Computed values

r2SCAN predicts that Al3 Rh4 Ti1 (I4/mmm, No. 139) has a minimum optical phonon frequency ω_min at the Γ point (imaginary modes negative) of 137.3 1/cm. r2SCAN predicts that TaMoPt4 (Pmmm) has a volume per atom of 15.4 Å³/atom. rev-vdW-DF2 gives YTlSe3 (R3m) a volume per atom of 29.2 Å³/atom. PBEsol predicts that chalcopyrite ZnSiSb2 (+1% biaxial strain in the (100) plane) has a volume per atom of 27.3 Å³/atom. PBEsol predicts that Au1 Pd1 Zn1 (I4mm, No. 107) has a volume per atom of 14.9 Å³/atom. PET-MAD-S 1.6 (machine-learned potential) gives Ta2NbN3 (P63/mmc) a minimum optical phonon frequency ω_min at the Γ point (imaginary modes negative) of 76.20 1/cm. LDA predicts that Cs1 Rb1 S1 (F-43m, No. 216) has a volume per atom of 38.1 Å³/atom. PBEsol predicts that Cd3 Mg1 S3 Te1 (P3m1, No. 156) has a volume per atom of 26.3 Å³/atom. Stillinger-Weber (force field) predicts that Cd1 Se1 Te4 Zn4 (R3m, No. 160) (-2.4% biaxial strain in the (10-10) plane) has a total energy per atom referenced to zero strain of 9.308 meV/atom and a mean in-plane stress (negative in compression) of -2.300 GPa. PBEsol gives Ag1 Cu2 P1 S4 (Pmn2_1, No. 31) (-1.6% biaxial strain in the (001) plane) a minimum optical phonon frequency ω_min at the Γ point (imaginary modes negative) of 40.89 1/cm, a relative permittivity εr (electronic contribution, averaged over directions) of 9.406 and a direction-averaged n(0) of 3.067. r2SCAN predicts that antifluorite Li2O (-3% biaxial strain in the (110) plane) has a total energy per atom referenced to zero strain of 11.29 meV/atom and a mean in-plane stress (negative in compression) of -7.428 GPa. r2SCAN predicts that Mg1 Se4 Zn3 (Pmm2, No. 25) has an enthalpy of formation of -0.99 eV/atom. PBEsol gives MgCdZn2S4 (P-42m) a volume per atom of 21.3 Å³/atom. PET-OMAD-S (machine-learned potential) gives BaAu2SnS2Se2 (C2) an enthalpy of formation of -0.70 eV/atom. r2SCAN predicts that S1 Si1 Zr3 (Cmcm, No. 63) (remark: without LO-TO splitting) has a highest phonon wavenumber at q = 0 (without LO–TO splitting) of 468 1/cm. r2SCAN predicts that Mg1 S1 Te3 Zn3 (Pmm2, No. 25) (remark: doubtful) has a direction-averaged hole mass mh (harmonic mean) of 0.552 m₀.